Calculated properties

Compound, Space group, System, Method, Remark, Ideal shear strength τ_max (first peak of true stress vs. strain) [GPa]
pentatungsten trisilicide (W5Si3), "I4/mcm, tetragonal", "W5Si3-type structure, in shear on (010) along [001], other stresses relaxed", RPBE, the same calculation in r2SCAN missed its lab check, 15.9
indium phosphide (InP), "P63mc, hexagonal", "wurtzite structure, in shear on (0001) along [1-100], other stresses relaxed", DFT-PBEsol, the same calculation in r2SCAN missed its lab check, 4.95